RPA, on RPBE's structures predicts that hexagonal GaPt<sub>2</sub>Ge<sub>2</sub> (0001) (P6<sub>3</sub>/mmc, hexagonal) (sites: 2) has a CO adsorption energy (RPA) of -0.07 eV.

RPA, on RPBE's structures predicts that tetragonal Al<sub>2</sub>Ru<sub>2</sub>Si (001) (I4mm, tetragonal) (sites: 2) has a CO adsorption energy (RPA) of -0.49 eV.